DFT results

Calculations on Ta2Te3 (space group C2/m) with DFT-r2SCAN yield a spectral width of the hyperbolic region of 0.00 eV, a CIE 1976 a,b chroma of 5, a color coordinate L* of 70, an a* (redness/greenness) of -1, a b* component in CIE L*a*b* color space of 5 and a minimum ħω_p over polarizations of 1.36 eV.
With r²SCAN+rVV10, from the elastic constants, we obtain for orthorhombic CsPdTlAs2 (space group Cmcm) a polycrystalline longitudinal sound velocity of 2.32 km s⁻¹, a polycrystalline shear wave velocity vs of 1.09 km s⁻¹ and a θD from the elastic constants Cij of 117 K.